Al1 Bi2 Br1 S4 (C2/m, No. 12) / HSE / theoretical band gap: 2.52 eV
BaMg2Rh (Cmcm) / r²SCAN / Mg quadrupolar coupling constant CQ (absolute value): 8.11 MHz / maximum magnesium nuclear quadrupole resonance (NQR) frequency: 2.40 MHz / Vzz at the Rh nucleus: 3.90 ×10²¹ V/m² / EFG asymmetry parameter η at the Rh site: 0.49
actinium magnesium titanium sulfide Ac2MgTiS6 (C2/m, No. 12) / r²SCAN / electron effective mass along [010]: 0.72 m₀ / electron mass 8° off the c-axis: 1.1 m₀ / electron effective mass m* along a direction tilted 8° from the reciprocal axis a*: 6.0 m₀
intermetallic Y8PtCu2 (C2/m, No. 12) / r²SCAN / average volume of yttrium atoms by Bader partitioning: 21.6 Å^3 / average volume of platinum atoms by Bader partitioning: 44.1 Å^3 / average volume of copper atoms by Bader partitioning: 35.3 Å^3
calcium nickel iridium oxide Ca2NiIrO6 (C2/m, No. 12) / r2SCAN+U / C44: 53.4 GPa / C55: 72.3 GPa / C66: 31.6 GPa / C15: -7.0 GPa / C25: -15.1 GPa / C35: -22.2 GPa
ordered Cs0.5Rb0.5EuSb (P4mm, No. 99) / r2SCAN+rVV10 / effective density of states in the valence band at room temperature: 5.2e+21 per cm³ / ΔE to next VB (same spin): 0.00 eV / ΔE to VB top of opposite spin: 1.09 eV
P3 S1 Te4 Y8 (R-3m, No. 166) / r2SCAN+rVV10 / average partial charge on yttrium by Bader partitioning: 1.73 e / average partial charge on phosphorus by Bader partitioning: -2.14 e / average partial charge on tellurium by Bader partitioning: -1.42 e / average partial charge on sulfur by Bader partitioning: -1.71 e
ordered TlMg0.5Hg0.5Cl3 (P21/c, No. 14) / r2SCAN+rVV10 / minimum Mg–Cl interatomic distance: 2.49 Å / minimum Hg–Cl interatomic distance: 2.63 Å / minimum Tl–Cl interatomic distance: 3.19 Å